Calculated properties

r2SCAN meta-GGA gives an O atom (neighbours Zn at 1.90 Å (which has 4 O), Zn at 1.94 Å (4 O), Zn at 1.98 Å (4 O), In at 2.12 Å (4 O); 2.99 Å from the defect) at an O vacancy (charge +1; the missing O was bonded to 3 In; nearest metals In at 1.9 Å, In at 2.0 Å, In at 2.2 Å, Zn at 3.1 Å and In at 3.2 Å) in amorphous InGaZnO4 (remark: a learned potential made the glass; it may ionize in a larger cell; this form is never the stable one in HSE06) a s contribution to the local spin moment in the PAW sphere of 0.008 electrons and a p-orbital spin population in the atom's PAW sphere of 0.066 electrons.

r2SCAN+rVV10 predicts that the reaction O-SiMe3* + GaMe3 → O-GaMe2* + SiMe4 (inhibitor's displacement; following O-H* + SiMe3(NMe2) → O-SiMe3* + HNMe2; the grafted Si is bonded to one O of the surface) on hydroxylated α-cristobalite SiO₂(101) with 4.9 single silanols per nm² (1.63 nm² supercell) has an interatomic distance of the newly created Ga-O bond in the reaction product of 1.83 Å.

RPBE//rev-vdW-DF2 predicts that the reaction Zn(C2H5)(dmap)* → Zn(C2H5)* + dmap* on Cu(111) (dmap: 1-dimethylamino-2-propoxide) (remark: this method puts whole depositions too far uphill) has a Δ_rE for separately adsorbed species of -0.08 eV.

RPBE-D3//r2SCAN+rVV10 gives Si(OEt)4 adsorbed on chlorinated monoclinic HfO2(-111), with 2.3 terminal Cl and 6.9 bridging Cl per nm² (molecular adsorption, coverage 0.76 nm⁻²) (remark: not checked against measurements) an E_slab+ads − E_slab − E_ads,free of -0.70 eV.

PBE0-D3(BJ)/SMD//B3LYP-D4 with no outer waters gives the solution equilibrium [La(H₂O)₉]^3+ + NO₃^- <=> [La(NO₃)(H₂O)₇]^2+ + 2 H₂O with water as the solvent (ligand, in any protonation state: nitrate) (remark: the same calculation in ωB97M-V/SMD missed its lab check; the method's mean absolute error on like measurements is 8.8 log units) a binding constant expressed as log10 K at 25 °C of 1.3.

r2SCAN meta-GGA gives an O vacancy with added F near the interface of SiO2 on the polar faces of GaN (a-SiO₂/GaN(0001) Ga-face, interface 1, 0.7 Å into the a-SiO₂) (remark: one site in one model; not checked against measurements) a binding energy (positive if bound) relative to interstitial F 4.2 Å into the amorphous SiO2 (Fermi level at the VBM of GaN) of 3.07 eV, a binding energy (positive if bound) relative to interstitial F 4.2 Å into the amorphous SiO2 (Fermi level at mid-gap of GaN) of 3.58 eV and a binding energy (positive if bound) relative to interstitial F 4.2 Å into the amorphous SiO2 (Fermi level at the CBM of GaN) of 1.37 eV.

HSE06-D3(BJ)//r2SCAN+rVV10 gives the reaction [C5HF6O2]* + Mo(CO)6 → [C5HF6O2]Mo(CO)5* + CO at a full inhibitor layer of hexafluoroacetylacetone (enol) (bound by Hhfac + OH* → C5HO2F6* + H2O; 2.7 per nm²), less one molecule per cell, on OH-terminated amorphous Al₂O₃ (7.2 OH nm⁻²) (surface cell area 1.11 nm²) (remark: not checked against measurements; one patch of a glass that a learned potential made; the slab has a lower form) an energy of the transition state with respect to the separated reactants of 1.42 eV, an activation energy E_a referenced to the adsorbed state of 1.81 eV, a reaction energy with the products still adsorbed, referenced to the separated reactants of 1.31 eV and a ΔE_rxn (separated reactants → separated products) of 1.32 eV.

scalar-relativistic r2SCAN gives an isolated As⁰–As⁰ atom pair (energies in the center-of-mass system, classical scattering by the repulsive branch of the lowest state identified) (remark: not checked against measurements) a momentum-transport cross section for collisions at 100 eV of 3.91 Å², a momentum-transport cross section for collisions at 300 eV of 2.44 Å², a momentum-transport cross section for collisions at 1000 eV of 1.37 Å² and a momentum-transport cross section for collisions at 3000 eV of 0.709 Å².

r2SCAN+rVV10//rev-vdW-DF2 predicts that the reaction CH3CH(CH3)CH3* → CH3CH(CH2)CH3* + H* on Al/Ni-terminated NiAl(110) (remark: the same calculation in rev-vdW-DF2 missed its lab check) has an energy barrier for the surface reaction from the adsorbed initial state of 1.34 eV and an apparent activation energy relative to the gas-phase reactant of 0.95 eV.

harmonic transition-state theory on RPBE//rev-vdW-DF2 gives the surface step Ru(CO)₃(ads) → Ru(CO)₂(ads) + CO(ads) on CsCl-structured RuSi(110) with mixed Ru/Si termination a log10 of the rate constant of the forward reaction in s⁻¹ at 200 °C of 7.6, a log10 of the rate constant of the forward reaction in s⁻¹ at 300 °C of 8.5, a log10 of the rate constant of the forward reaction in s⁻¹ at 400 °C of 9.2 and a log10(k_rev/s⁻¹) at 300 °C, per site at unit coverages of 6.1.

r2SCAN+rVV10 predicts that the etch step (*Si)2SiF2 + HF(g) → (*Si)SiF3 + *SiH (HF breaking the Si-Si back bond; once the site has reacted with 1 HF) on Si(111), with one H on each top Si atom (1.15 nm² cell) has a new silicon–fluorine bond length in the product of 1.59 Å and a new silicon–hydrogen bond length in the product of 1.48 Å.

ωB97M(2)//PBE0-D3(BJ) gives the gas-phase reaction Ta(CH3O)5 → Ta(CH3O)4 + CH3O (remark: not checked against measurements) a molar enthalpy of reaction at 298 K of 434.0 kJ mol⁻¹.

r2SCAN-D4//ωB97X-D3(BJ) predicts that the gas-phase dissociative ionization e⁻ + HfF4(NCMe) → HfF3(NCMe)⁺ + F + 2 e⁻ (NCMe: acetonitrile) (remark: not checked against measurements) has a thermodynamic threshold energy at 0 K of 12.34 eV.

rev-vdW-DF2//r2SCAN+rVV10 gives Ta(NMe2)5 adsorbed on bare AlN(10-10) (coverage 0.59 per nm², reacted: split into TaC8H24N4 (on Al and N) and C2H6N (on Al), 1 Ta-N bond opened) (remark: not checked against measurements; other products may be lower) a reaction energy for chemisorption from the gas, with reaction at the surface (negative = exothermic) of -4.64 eV.

r2SCAN+rVV10 gives pseudomorphic Al on Au(100) (2 monolayers) an E_vac − E_F of 4.59 eV, a shortest distance between the first layer and substrate Au atoms of 2.70 Å, a QTAIM (Bader) charge per atom of the first layer of 0.98 e and a magnitude of the Hirshfeld spin moment per top-layer atom of 0.00 Bohr magnetons.

r2SCAN-D4//ωB97X-D3(BJ) predicts that the EI fragmentation GeH(OH)₃ + e⁻ → [OH]⁺ + GeH(OH)₂ + 2e⁻ (gas phase) (remark: not checked against measurements) has a thermodynamic threshold energy at 0 K of 17.29 eV.

harmonic transition-state theory on r2SCAN+rVV10//rev-vdW-DF2 gives the reaction Co(tmeda)Cl* + Al(CH3)2Cl2* → Co(tmeda)(CH3)Cl* + Al(CH3)Cl2* on Al/Co-terminated CoAl(110) (tmeda: tetramethylethylenediamine) (remark: the same calculation in rev-vdW-DF2 missed its lab check on barriers; the energy of spin polarization is rev-vdW-DF2's; may be too high, as its change with spin is borrowed; the barrier may be far too high, as the path may not begin at the reactant's lowest pose; only an estimate, as no saddle converged; the slab's lower magnetic state isn't used) a log10(k_rev/s⁻¹) at 300 °C, per site at unit coverages of -5.8.

ωB97X-D3(BJ) predicts that gaseous WOCl4(C2H4)⁻ (doublet, anion of: tetrachloro(ethylene)oxotungsten) has a zero-point energy E_ZP of 1.685 eV.

RPBE//r2SCAN+rVV10 predicts that the etch reaction Ir(s) + 3 Hhfac(g) → Ir(hfac)3(g) + 1.5 H2(g) of solid iridium (space group Fm-3m) (remark: only r2SCAN+rVV10 has a lab check's verdict) has an overall reaction energy, normalised to the number of atoms removed of 1.59 eV.

HSE06 on r2SCAN geometries gives Fe on Ga's site at the threading mixed (a+c) dislocation in hexagonal GaN (space group P6₃mc) (Burgers vector b = 1/3⟨11-23⟩, ξ ∥ [0001], glide plane (1-100), most stable core structure found, defect spacing of 10.4 Å along the dislocation line) (remark: the same calculation in r2SCAN missed its lab check in Si; may not be converged with the cell's size) a defect–dislocation binding energy for q = 0, positive for attraction of 0.58 eV and a defect–dislocation binding energy for q = +1, positive for attraction of 1.72 eV.

ωB97M-V/SMD//B3LYP-D4 predicts that the aqueous cleavage of the Zn-O bond of Zn(OH)(H2O)2-OGa(OH)2(H2O) (a cluster model of an oxide of In, Ga, Zn or Sn, such as IGZO or ITO) by H2O2 (keeping its O-O bond) (extra explicit waters: 3, etchant: 1 M, path: new group binds to the metal first) (remark: this method missed its lab check; the metal has fewer neighbors than in many solids, so may react far more easily than its film; the metal may hold too few waters; ωB97M-V's barriers on metals are below measured ones; forms with a further bridge, which can be much lower, were left out) has a ΔE‡_elec(gas) contribution to ΔG‡ (25 °C) of 28.0 kJ mol⁻¹, a solvation contribution to the Gibbs free energy of activation (implicit solvent, 25 °C) of -3.1 kJ mol⁻¹, a zero-point vibrational energy (ZPVE) contribution to the Gibbs energy of activation at 25 °C of -5.0 kJ mol⁻¹, a thermal enthalpy contribution to ΔG‡ at 25 °C of -1.5 kJ mol⁻¹ and an entropic contribution (−TΔS‡) to the Gibbs free energy of activation at 25 °C of 1.8 kJ mol⁻¹.

rev-vdW-DF2//r2SCAN+rVV10 predicts that the reaction [C4H4S]* + Ru(tmm)(CO)3 → [C4H4S]Ru(tmm)(CO)2* + CO (Ru(tmm)(CO)3 = tricarbonyl(trimethylenemethane)ruthenium) at a full inhibitor layer of thiophene (bound by thiophene → C4H4S*; 2.5 per nm²) on bare Ru(0001) (1.57 nm² cell) (remark: not checked against measurements; the separated products may be too high) has a ΔE_rxn (separated reactants → separated products) of 0.60 eV.

a collision-limit estimate on CCSD(T)//PBE0-D3(BJ) predicts that the gas-phase reaction Se(OtBu)2 → Se(OtBu) + OtBu (remark: not checked against measurements) has a common logarithm of an upper bound on the high-pressure-limit rate constant in s⁻¹ at 200 °C of -7.4, a common logarithm of an upper bound on the high-pressure-limit rate constant in s⁻¹ at 300 °C of -2.5 and a common logarithm of an upper bound on the high-pressure-limit rate constant in s⁻¹ at 400 °C of 0.9.

r2SCAN+rVV10//rev-vdW-DF2 gives Mo(N(CH3)2)4 adsorbed on Mo(110) precovered with 24.0 B per nm² (1.75 nm² cell) (remark: the same calculation in rev-vdW-DF2 missed its lab check on clean surfaces; the search may have missed a lower arrangement of the layer) a chemisorption or physisorption energy (negative if bound) of -4.43 eV.

HSE06 hybrid DFT predicts that the point defect As_{O} in monoclinic Ga₂O₃ (S = 1/2 center of charge +2 and roughly C1 symmetry, on the O site coordinated by 3 Ga at 1.91 Å on average) (remark: this charge is never the stable one) has a net unpaired spin on all arsenic atoms combined of 0.56 electrons, a net unpaired spin on all gallium atoms combined of 0.11 electrons and a net unpaired spin on all oxygen atoms combined of 0.33 electrons.

r2SCAN-D4//ωB97X-D3(BJ) gives gaseous Mo(NCMe)2 (name: bis(acetonitrile)molybdenum) (remark: not checked against measurements) a vertical detachment energy of the anion of 1.45 eV.

HSE06 hybrid DFT predicts that the point defect Tiᵢ in beta-Si₃N₄ (space group P6₃/m) (charge +2, spin 1, about S6 symmetry, nucleus: Ti with 6 N at 2.39 Å, part of the defect and with the most spin) has a spin-up minus spin-down electron count in the atom's Voronoi cell of 1.765 electrons, an atomic s spin population ρ_s (PAW sphere) of 0.010 electrons, a p-orbital spin population in the atom's PAW sphere of 0.010 electrons and an atomic d spin population ρ_d (PAW sphere) of 1.601 electrons.

RPBE ΔSCF on r2SCAN+rVV10 geometries gives a surface Ta atom (bonded to 5 N, and to Cl of the adsorbate; level with the adsorbate-free surface's top heavy atom) beside reacted Cl2 (split into 2 × Cl (on Ta)) on TaN(100) (cubic, clean, distorted) (surface coverage 0.65 nm⁻²) (remark: its lab check passed, but had no case like this; the thin slab distorts; the surface is metastable, as it has a lower form; the slab is probably too thin, so it may be 0.4 eV off; its calibration, in a metal, may not carry over; other products may be lower) a Ta 4f7/2 BE (vs. E_F, one-point calibration to experiment) of 24.08 eV.

DD-PBE0 on HSE06 geometries predicts that the point defect V_{Zn} in wurtzite ZnO (space group P6₃mc) (charge q = 0, electron spin 1, symmetry ≈ Cs) has a net unpaired spin on all oxygen atoms combined of 1.96 electrons and a net unpaired spin on all zinc atoms combined of 0.04 electrons.

RPBE-D3//r2SCAN+rVV10 predicts that BuPO3H2 adsorbed on hydroxylated monoclinic ZrO2(-111), with 4.5 bridging OH per nm² (coverage 0.75 per nm², intact) (remark: not checked against measurements; at best metastable, as a reacted form is lower in r2SCAN+rVV10) has an E_slab+ads − E_slab − E_ads,free of -1.91 eV.

PW6B95-D3(BJ)//ωB97X-D3(BJ) predicts that the gas-phase abstraction Ru(Me-amd)2(CO)2 + H → Ru(CH3NC(CH3)NCH2)(Me-amd)(CO)2 + H2 (Me-amd: N,N'-dimethylacetamidinate) (remark: the same calculation in ωB97M-V missed its lab check on transition metals' reaction enthalpies) has an enthalpy change from reactants to products at 298 K of -86.3 kJ mol⁻¹.

RPBE on r2SCAN geometries predicts that the Ta vacancy at the coherent twin boundary on (112) in cubic Ta (space group Im-3m) (with an in-plane translation away from the ideal structure) (remark: not checked against measurements; the reference site may not be converged; may be too low, as whole planes slid) has a segregation energy at the site closest to the fault plane (negative = bound) of -0.008 eV and a ΔE_seg (most favorable site near the fault, negative = segregation favored) of -0.372 eV.